Calculated properties

compound, symmetry, system, method, lowest optical phonon at the zone centre (negative if imaginary) [cm⁻¹]
HgPbS2, R-3m, -, DFT (LDA), 60.08
WO3, Pm-3m, -0.75% biaxial strain in the (110) plane, SevenNet-0 (machine-learned potential), -84.73